Simulation summary

ordered Hf<sub>0.5</sub>Ti<sub>0.5</sub>Se<sub>2</sub> in #164 | GGA-PBE | mean density of states in a window of roughly ±0.4 eV centred on E<sub>F</sub>: 0.219 states/eV per atom
NiRu<sub>3</sub>Al<sub>4</sub> in #229 | PW91 (remark: doubtful) | mean density of states in a window of roughly ±0.4 eV centred on E<sub>F</sub>: 0.524 states/eV per atom
Ta<sub>2</sub>ZnS<sub>4</sub> in #164, Ni<sub>Zn</sub>, site fraction 1/4 | MS2 (remark: doubtful) | mean density of states in a window of roughly ±0.4 eV centred on E<sub>F</sub>: 0.182 states/eV per atom | spin polarization near the Fermi level: -43.93 %
NbVN<sub>2</sub> in #25, neutral vanadium antisite on the niobium site, calculated in a cell of 32 atoms | r²SCAN | mean density of states in a window of roughly ±0.4 eV centred on E<sub>F</sub>: 0.155 states/eV per atom
CdSn3O4, Al substituting for Sn (site 1 of 2) in a sheet, 8.33% Al | GGA-PBEsol (remark: doubtful: the average over energy may be far from the value at the Fermi level itself, and can even change the other way) | mean density of states in a window of roughly ±0.4 eV centred on E<sub>F</sub>: 0.128 states/eV per atom
TaMoN2 in P-3m1, P substituting for N (site 2 of 2), 4.17% P | GGA-PBE | mean density of states in a window of roughly ±0.4 eV centred on E<sub>F</sub>: 0.419 states/eV per atom
AgSbI4 in P3m1, As substituting for Sb, 1 in 4 | PBEsol+D3(BJ) (remark: doubtful: the average over energy may be far from the value at the Fermi level itself, and can even change the other way) | mean density of states in a window of roughly ±0.4 eV centred on E<sub>F</sub>: 0.467 states/eV per atom
Hf2SiAs3 in P-4m2, Ge substituting for As (8-fold site), 1 in 12 | rev-vdW-DF2 | mean density of states in a window of roughly ±0.4 eV centred on E<sub>F</sub>: 0.294 states/eV per atom
L10 PdPt in #123 | GGA-PBEsol | mean density of states in a window of roughly ±0.4 eV centred on E<sub>F</sub>: 1.518 states/eV per atom | direction-averaged Drude plasma frequency: 7.778 eV | intraband plasma energy for polarisation parallel to the basal plane: 7.922 eV | Drude plasma frequency for light polarized along c: 7.481 eV | product of resistivity and electron mean free path, averaged over directions: 4.033 10⁻¹⁶ Ω m² | in-plane ρ<sub>0</sub> × λ (⊥ c): 3.936 10⁻¹⁶ Ω m²
MoSiC<sub>2</sub> in #160, N<sub>C</sub> (3-fold site), site fraction 1/14 | GGA-PBE (remark: doubtful: the average over energy may be far from the value at the Fermi level itself, and can even change the other way) | mean density of states in a window of roughly ±0.4 eV centred on E<sub>F</sub>: 0.521 states/eV per atom
LaTi<sub>3</sub>Si<sub>4</sub> in #6 | LDA | mean density of states in a window of roughly ±0.4 eV centred on E<sub>F</sub>: 0.599 states/eV per atom
In3Al2GaAs3Sb3 in Cm | r²SCAN | mean density of states in a window of roughly ±0.4 eV centred on E<sub>F</sub>: 0.051 states/eV per atom